At the r2SCAN level, the tetragonal Ba1 Mn1 P2 Ru1(100) surface in #119 (d$_{slab}$ = 7.8 Å) (remark: doubtful: it includes the strain energy of another functional's geometry) shows a γ$_{surf}$ of 1.26 J m⁻².
At the r2SCAN level, tetragonal As1 Bi1 Ga2 Sn4 in #82 shows a near-Fermi-level density of states (DOS, window half-width ≈ 0.4 eV) of 0.094 states/eV per atom, an arithmetic mean of the Voigt and Reuss shear moduli of 24.96 GPa, a VRH Young's modulus of 63.34 GPa, a mixing enthalpy with respect to I$\bar{4}$2d GaSn$_{2}$Bi and I$\bar{4}$2d GaSn$_{2}$As of 13.83 meV atom⁻¹, a Poisson's ratio (Voigt–Reuss–Hill average) of 0.269 and a longitudinal sound speed in the polycrystalline material of 3.648 km s⁻¹.
According to r2SCAN, the (010) surface of Cd2HgO3 in Imm2 (21.7 Å film) has a γ$_{surf}$ of 0.87 J m⁻².
According to MACE-MPA-0 (machine-learned potential), MgZn2HgSSe3 in Pm has an E$_{form}$ of -0.72 eV atom⁻¹.
At the PBEsol level, the tetragonal Al1 Ca1 Zn3(100) surface in #107 (d$_{slab}$ = 10.4 Å) shows a near-Fermi-level density of states (DOS, window half-width ≈ 0.2 eV) of 0.508 states/eV per atom.
At the GAM level, Sc2Pd3Al in P-3m1 shows a near-Fermi-level density of states (DOS, window half-width ≈ 0.4 eV) of 0.652 states/eV per atom.
At the HSE06 level, a sheet of monoclinic Ga1 I4 Y1 in #12 (3-layer-thick film) shows a theoretical minimum direct energy gap of 1.941 eV and a hole effective mass m$_{h}$* harmonically averaged over directions of 0.488 m_e.
At the r2SCAN level, a substitutional bismuth impurity at the lead site in orthorhombic Cu1 Pb1 S3 Y1 in #62 (1-in-8 replacement) shows a net spin magnetic moment per cell of 1 μ_B and a largest local magnetic moment (spin contribution) of 0.296 μ_B.
At the r²SCAN+SOC level, the tetragonal Ru5 Ta1 Ti4(101) surface in #123 (d$_{slab}$ = 12.0 Å) (remark: doubtful: it includes the strain energy of another functional's geometry) shows a γ$_{surf}$ of 3.03 J m⁻².
At the r2SCAN level, Ag2Ga2TeSe3 in Fmm2 shows an average volume per atom of 26.2 Å³ per atom.
At the r²SCAN+SOC level, the tetragonal F4 Tl2 Zn1(100) surface in #139 (d$_{slab}$ = 8.2 Å) shows a γ$_{surf}$ of 0.28 J m⁻².
According to r2SCAN, the orthorhombic Cs1 Cu1 S1(100) surface in #63 (d$_{slab}$ = 10.5 Å) has a γ$_{surf}$ of 0.28 J m⁻².
At the vdW-DF3-opt1 level, Sr2Pt4NiGe3 in P-4m2 shows a near-Fermi-level density of states (DOS, window half-width ≈ 0.4 eV) of 0.705 states/eV per atom.
At the r2SCAN level, the rhombohedral Cd1 Pb3 S5 Sn1(11$\bar{2}$0) surface in #160 (d$_{slab}$ = 6.1 Å) shows an E$_{vac}$ − E$_{CBM}$ of 4.08 eV.
According to HSE06, monoclinic Ag5 Au2 Zn4 in #12 has a near-Fermi-level density of states (DOS, window half-width ≈ 0.4 eV) of 0.201 states/eV per atom.
According to r2SCAN, Ni substituting for Zn (next to 1 W, 5 Zn and 8 Zr) in Zr4WZn3 in P4/mmm (1 in 12) has a near-Fermi-level density of states (DOS, window half-width ≈ 0.4 eV) of 0.727 states/eV per atom.